First-principles data

## CoFe (space group R-3m)
DFT (PBEsol) results
lattice constant a: 2.497 Å
lattice constant c: 12.14 Å
density: 8.725 g/cm³
mean distance to the nearest neighbour: 2.484 Å
expt.: CoFe (phase not stated): density = 8.3 g/cm³ (Permendur, nominal 50% Co)

## MoReS6 (space group P4/m), pressurized to 6 GPa
DFT (PBEsol) results
lattice constant a: 5.867 Å
lattice constant c: 4.500 Å
density: 5.087 g/cm³
mean distance to the nearest neighbour: 2.161 Å
shortest distance from Mo to its first shell of neighbours: 2.250 Å
longest distance from Mo to its first shell of neighbours: 2.317 Å

## ordered Mg0.2Zn0.8S (space group R3m)
DFT (LDA) results
lattice constant a: 3.786 Å
lattice constant c: 46.57 Å
density: 3.844 g/cm³
mean distance to the nearest neighbour: 2.305 Å
shortest distance from S to its first shell of neighbours: 2.295 Å
longest distance from S to its first shell of neighbours: 2.428 Å

## Au2PbSb2 (space group Cmcm)
DFT (PBE) results
lattice constant a: 3.919 Å
lattice constant b: 12.51 Å
lattice constant c: 13.07 Å
density: 8.757 g/cm³
mean distance to the nearest neighbour: 2.664 Å